Simulation summary

r²SCAN predicts that the substitutional Ti-Ti pair on Al sites in aluminum in Fm-3m (supercell with 108 lattice sites) has a Ti-Ti distance (in the most stable configuration found) of 3.85 Å.